| compound | symmetry | case | method | result |
|---|---|---|---|---|
| (010)-oriented VTa2O6 surface | C2/m | 5.6 Å film | DFT-r2SCAN | ionisation energy 2.87 eV |
| CoRu3V4 | P4/mmm | - | MACE-MPA-0 (machine-learned potential) | formation enthalpy -0.20 eV atom⁻¹ |